When Re migration by the vacancy mechanism in V2N (space group P-31m) (on V's site, paired with a vacancy of V, rich limits set by the pure elements or spontaneous vacancies, ignoring other compounds) is calculated with optB86b-vdW on r2SCAN geometries (remark: the same calculation in r2SCAN missed its lab check; diffusion in real samples may be far faster), the Ea for diffusion, equilibrium cv, V-rich is 5.78 eV and the Ea for diffusion, equilibrium cv, N-rich is 4.13 eV. When N-vacancy-assisted migration of N-site Pt in tetragonal TiTaN2 (space group I4_1/amd) (an ordered alloy) is calculated with optB86b-vdW on r2SCAN geometries (remark: the same calculation in r2SCAN missed its lab check; diffusion in real samples may be far faster), the Q with thermal equilibrium vacancies (relative to N2) is 4.77 eV. We ran PBEsol on r2SCAN geometries on K diffusion via vacancies in cubic nickel monoaluminide (space group Pm-3m) (on Ni's site, paired with a vacancy of Ni, rich limits set by the pure elements or spontaneous vacancies, ignoring other compounds) (remark: the same calculation in r2SCAN missed its lab check; may not be converged with the cell's size; an upper bound; diffusion in real samples may be far faster) and found that its Ea for diffusion, equilibrium cv, Ni-rich is 3.61 eV and its Ea for diffusion, equilibrium cv, Al-rich is 2.49 eV. When Mo migration by the vacancy mechanism in ScAl (space group Pm-3m) (on Al's site, paired with a vacancy of Al, rich limits set by the pure elements or spontaneous vacancies, ignoring other compounds) is calculated with PBEsol on r2SCAN geometries (remark: the same calculation in r2SCAN missed its lab check; the whole cell distorts, so it may depend on the cell's size; an upper bound; diffusion in real samples may be far faster), the Ea for diffusion, equilibrium cv, Sc-rich is 3.50 eV and the Ea for diffusion, equilibrium cv, Al-rich is 4.43 eV. When Ta diffusion via vacancies in hexagonal niobium(III) nitride (space group P-6m2) (on Nb's site, paired with a vacancy of Nb, rich limits set by the pure elements or spontaneous vacancies, ignoring other compounds) is calculated with RPBE on r2SCAN geometries (remark: the same calculation in r2SCAN missed its lab check; diffusion in real samples may be far faster), the Ea for diffusion, equilibrium cv, Nb-rich is 6.07 eV and the Ea for diffusion, equilibrium cv, N-rich is 4.16 eV. When V migration by the vacancy mechanism in Ru2Al3 (space group I4/mmm) (on Al's site, paired with a vacancy of Al, rich limits set by the pure elements or spontaneous vacancies, ignoring other compounds) is calculated with PBEsol on r2SCAN geometries (remark: the same calculation in r2SCAN missed its lab check; diffusion in real samples may be far faster), the Ea for diffusion, equilibrium cv, Ru-rich is 2.92 eV and the Ea for diffusion, equilibrium cv, Al-rich is 4.04 eV. We ran PBEsol on r2SCAN geometries on Li diffusion via vacancies in hexagonal vanadium(III) nitride (space group P-6m2) (on V's site, paired with a vacancy of V, rich limits set by the pure elements or spontaneous vacancies, ignoring other compounds) (remark: the same calculation in r2SCAN missed its lab check; a structure wasn't relaxed in its final electronic state; diffusion in real samples may be far faster) and found that its Ea for diffusion, equilibrium cv, V-rich is 6.54 eV and its Ea for diffusion, equilibrium cv, N-rich is 3.78 eV. We ran optB86b-vdW on r2SCAN geometries on Sb diffusion via vacancies in cubic zirconium(III) nitride (space group Fm-3m) (on N's site, paired with a vacancy of N, rich limits set by the pure elements or spontaneous vacancies, ignoring other compounds) (remark: the same calculation in r2SCAN missed its lab check; diffusion in real samples may be far faster) and found that its Ea for diffusion, equilibrium cv, Zr-rich is 2.99 eV and its Ea for diffusion, equilibrium cv, N-rich is 5.81 eV. We ran r²SCAN on Hf migration by the vacancy mechanism in ZrC (space group Fm-3m) (on Zr's site, paired with a vacancy of Zr, rich limits set by the pure elements or spontaneous vacancies, ignoring other compounds) (remark: this method missed its lab check; a lower resting form isn't counted; a lower path may be missing; diffusion in real samples may be far faster) and found that its Ea for diffusion, equilibrium cv, Zr-rich is 12.35 eV and its Ea for diffusion, equilibrium cv, C-rich is 11.20 eV. When Ni diffusion via vacancies in hexagonal molybdenum monocarbide (space group P-6m2) (on Mo's site, paired with a vacancy of Mo, rich limits set by the pure elements or spontaneous vacancies, ignoring other compounds) is calculated with optB86b-vdW on r2SCAN geometries (remark: the same calculation in r2SCAN missed its lab check; diffusion in real samples may be far faster), the Ea for diffusion, equilibrium cv, Mo-rich is 8.54 eV and the Ea for diffusion, equilibrium cv, C-rich is 8.09 eV. We ran optB86b-vdW on r2SCAN geometries on V migration by the vacancy mechanism in Ni2Si (space group Pnma) (on Ni's site, paired with a vacancy of Ni, axes b < a < c, rich limits set by the pure elements or spontaneous vacancies, ignoring other compounds) (remark: the same calculation in r2SCAN missed its lab check; diffusion in real samples may be far faster) and found that its Ea for diffusion, equilibrium cv, Ni-rich is 2.62 eV and its Ea for diffusion, equilibrium cv, Si-rich is 1.82 eV. When In diffusion via vacancies in cubic ruthenium monosilicide (space group Pm-3m) (on Si's site, paired with a vacancy of Si, rich limits set by the pure elements or spontaneous vacancies, ignoring other compounds) is calculated with PBEsol on r2SCAN geometries (remark: the same calculation in r2SCAN missed its lab check; diffusion in real samples may be far faster), the Ea for diffusion, equilibrium cv, Ru-rich is 2.23 eV and the Ea for diffusion, equilibrium cv, Si-rich is 3.15 eV. We ran optB86b-vdW on r2SCAN geometries on Be migration by the vacancy mechanism in Ti (space group P63/mmc) (on Ti's site, paired with a vacancy of Ti) (remark: the same calculation in r2SCAN missed its lab check on differences between solutes) and found that its activation energy of diffusion with equilibrium vacancies is 3.11 eV and its extrinsic diffusion activation energy (fixed vacancy concentration) is 0.93 eV. When Mg diffusion via vacancies in orthorhombic titanium disilicide (space group Cmcm) (on Si's site, paired with a vacancy of Si, axes a < c < b, rich limits set by the pure elements or spontaneous vacancies, ignoring other compounds) is calculated with PBEsol on r2SCAN geometries (remark: the same calculation in r2SCAN missed its lab check; diffusion in real samples may be far faster), the Ea for diffusion, equilibrium cv, Ti-rich is 0.71 eV and the Ea for diffusion, equilibrium cv, Si-rich is 1.72 eV. We ran RPBE on r2SCAN geometries on In diffusion via vacancies in hexagonal tantalum(III) nitride (space group P-62m) (on Ta's site, paired with a vacancy of Ta, rich limits set by the pure elements or spontaneous vacancies, ignoring other compounds) (remark: the same calculation in r2SCAN missed its lab check; may not be converged with the cell's size; diffusion in real samples may be far faster) and found that its Ea for diffusion, equilibrium cv, Ta-rich is 6.60 eV and its Ea for diffusion, equilibrium cv, N-rich is 4.63 eV. When Hf diffusion via vacancies in cubic wolfram (space group Im-3m) (on W's site, paired with a vacancy of W) is calculated with PBEsol on r2SCAN geometries (remark: the same calculation in r2SCAN missed its lab check on differences between solutes), the activation energy of diffusion with equilibrium vacancies is 5.13 eV and the extrinsic diffusion activation energy (fixed vacancy concentration) is 1.71 eV. When Os diffusion via vacancies in cubic hafnium(III) nitride (space group Fm-3m) (on N's site, paired with a vacancy of N, rich limits set by the pure elements or spontaneous vacancies, ignoring other compounds) is calculated with r²SCAN (remark: this method missed its lab check; diffusion in real samples may be far faster), the Ea for diffusion, equilibrium cv, Hf-rich is 3.12 eV and the Ea for diffusion, equilibrium cv, N-rich is 4.00 eV. When Hf diffusion via vacancies in cubic ruthenium monoaluminide (space group Pm-3m) (on Al's site, paired with a vacancy of Al, rich limits set by the pure elements or spontaneous vacancies, ignoring other compounds) is calculated with optB86b-vdW on r2SCAN geometries (remark: the same calculation in r2SCAN missed its lab check; a structure wasn't relaxed in its final electronic state; the vacancy wasn't relaxed in its final electronic state; diffusion in real samples may be far faster), the Ea for diffusion, equilibrium cv, Ru-rich is 5.69 eV and the Ea for diffusion, equilibrium cv, Al-rich is 6.94 eV. When In diffusion via vacancies in tetragonal dititanium nitride (space group P4_2/mnm) (on Ti's site, paired with a vacancy of Ti, rich limits set by the pure elements or spontaneous vacancies, ignoring other compounds) is calculated with r²SCAN (remark: this method missed its lab check; diffusion in real samples may be far faster), the Ea for diffusion, equilibrium cv, Ti-rich is 5.19 eV and the Ea for diffusion, equilibrium cv, N-rich is 2.99 eV. When Zn diffusion via vacancies in cubic OsAl (space group Pm-3m) (on Al's site, paired with a vacancy of Al, rich limits set by the pure elements or spontaneous vacancies, ignoring other compounds) is calculated with RPBE on r2SCAN geometries (remark: the same calculation in r2SCAN missed its lab check; an upper bound; diffusion in real samples may be far faster), the Ea for diffusion, equilibrium cv, Os-rich is 5.44 eV and the Ea for diffusion, equilibrium cv, Al-rich is 6.16 eV. When Au diffusion via vacancies in hexagonal Ta2AlC (space group P6_3/mmc) (on Al's site, paired with a vacancy of Al) is calculated with r²SCAN (remark: this method missed its lab check; diffusion in real samples may be far faster), the diffusion activation energy at the equilibrium vacancy concentration, bulk Al reference is 3.69 eV. We ran PBEsol on r2SCAN geometries on Sb diffusion via vacancies in cubic copper (space group Fm-3m) (on Cu's site, paired with a vacancy of Cu) (remark: the same calculation in r2SCAN missed its lab check on differences between solutes) and found that its activation energy of diffusion with equilibrium vacancies is 1.70 eV and its extrinsic diffusion activation energy (fixed vacancy concentration) is 0.45 eV. We ran PBEsol on r2SCAN geometries on K diffusion via vacancies in hexagonal molybdenum monophosphide (space group P-6m2) (on Mo's site, paired with a vacancy of Mo, rich limits set by the pure elements or spontaneous vacancies, ignoring other compounds) (remark: the same calculation in r2SCAN missed its lab check; a structure wasn't relaxed in its final electronic state; an upper bound; diffusion in real samples may be far faster) and found that its Ea for diffusion, equilibrium cv, Mo-rich is 6.07 eV and its Ea for diffusion, equilibrium cv, P-rich is 4.54 eV. We ran r²SCAN on Ir migration by the vacancy mechanism in ZrSi2 (space group Cmcm) (on Zr's site, paired with a vacancy of Zr, axes c < a < b, rich limits set by the pure elements or spontaneous vacancies, ignoring other compounds) (remark: this method missed its lab check; an upper bound; diffusion in real samples may be far faster) and found that its Ea for diffusion, equilibrium cv, Zr-rich is 6.63 eV and its Ea for diffusion, equilibrium cv, Si-rich is 5.05 eV.